Computed values

compound	case	theory	remark	O 1s BE shift (initial state only) vs. mean O BE of the defect-free film [eV]
amorphous InGaZnO4 of low density (4.75 g/cm³)	O atom (neighbours Zn at 2.04 Å (which has 4 O), In at 2.11 Å (5 O), In at 2.15 Å (6 O), In at 2.20 Å (5 O)), defect-free, quenched sample 5	r2SCAN meta-GGA	not checked against measurements; a learned potential made the glass	0.00